{"formula": "AgAuF9", "sg": "P1", "xc": "DFT-PBE", "formation energy per atom [eV atom⁻¹]": -0.77}
{"formula": "Ag2BaS4Si", "sg": "I-42m, tetragonal", "xc": "DFT (r2SCAN)", "formation energy per atom [eV atom⁻¹]": -1.07}
{"formula": "thallium silver copper oxide TlAgCuO4", "sg": "C2/c, monoclinic", "xc": "DFT (r2SCAN)", "formation energy per atom [eV atom⁻¹]": -0.54}
{"formula": "scandium iridium oxide Sc2IrO6", "sg": "P312, trigonal", "xc": "DFT (r2SCAN)", "formation energy per atom [eV atom⁻¹]": -2.39}
{"formula": "barium zinc oxide BaZnO2", "sg": "I-42d, tetragonal", "xc": "DFT (r2SCAN)", "formation energy per atom [eV atom⁻¹]": -2.17}
{"formula": "magnesium nickel phosphide MgNiP", "sg": "Pnma, orthorhombic", "xc": "DFT (r2SCAN)", "formation energy per atom [eV atom⁻¹]": -0.65}
{"formula": "VF2", "sg": "Pa-3", "xc": "r2SCAN+U+rVV10", "formation energy per atom [eV atom⁻¹]": -2.99}
{"formula": "lithium iron fluoride Li5Fe3F12", "sg": "P1, triclinic", "xc": "r2SCAN+U", "formation energy per atom [eV atom⁻¹]": -2.86}
{"formula": "intermetallic LiTaPt2", "sg": "C2/m, monoclinic", "xc": "DFT (r2SCAN)", "formation energy per atom [eV atom⁻¹]": -0.57}
{"formula": "potassium copper rhodium chloride K2CuRhCl6", "sg": "Fm-3m, cubic", "xc": "r2SCAN+rVV10", "formation energy per atom [eV atom⁻¹]": -1.43}
{"formula": "Fe2GeO5", "sg": "Cc, monoclinic", "xc": "r2SCAN+U", "formation energy per atom [eV atom⁻¹]": -1.74}
{"formula": "manganese iron tantalum oxide MnFeTaO6", "sg": "P-42_1m, tetragonal", "xc": "DFT (r2SCAN)", "formation energy per atom [eV atom⁻¹]": -2.31}
{"formula": "barium cerium oxide Ba2Ce2O5", "sg": "Pbam, orthorhombic", "xc": "r2SCAN+U", "formation energy per atom [eV atom⁻¹]": -3.33}
{"formula": "β-FeKO4Si", "xc": "r2SCAN+U+rVV10", "formation energy per atom [eV atom⁻¹]": -2.41}
{"formula": "manganese iron fluoride MnFe2F6", "sg": "P4_2/mnm, tetragonal", "xc": "r2SCAN+U", "formation energy per atom [eV atom⁻¹]": -2.67}
{"formula": "Co9Pt", "sg": "Amm2", "xc": "DFT (r2SCAN)", "formation energy per atom [eV atom⁻¹]": -0.01}
{"formula": "Zn3Se3·8H2O", "sg": "P21", "xc": "r2SCAN+rVV10", "formation energy per atom [eV atom⁻¹]": -0.98}
{"formula": "vanadium oxide V5O11", "sg": "P-1, triclinic", "xc": "DFT (r2SCAN)", "formation energy per atom [eV atom⁻¹]": -2.54}
{"formula": "Ba2InO3Br", "sg": "P4/nmm", "xc": "r2SCAN+rVV10", "formation energy per atom [eV atom⁻¹]": -2.55}
{"formula": "thorium hafnium telluride ThHfTe4", "sg": "P2/m, monoclinic", "xc": "r2SCAN+rVV10", "formation energy per atom [eV atom⁻¹]": -1.13}
{"formula": "Mn2O7Si2", "sg": "Cm, monoclinic", "xc": "r2SCAN+U", "formation energy per atom [eV atom⁻¹]": -2.57}
{"formula": "Rb2KBiF6", "sg": "Fm-3m", "xc": "DFT (r2SCAN)", "formation energy per atom [eV atom⁻¹]": -2.80}
{"formula": "calcium lanthanum tungsten oxide Ca3La2W2O12", "sg": "R-3, rhombohedral", "xc": "DFT-PBE", "formation energy per atom [eV atom⁻¹]": -2.88}
{"formula": "indium tungsten oxide In2W3O12", "sg": "R3, rhombohedral", "xc": "DFT-PBE", "formation energy per atom [eV atom⁻¹]": -1.98}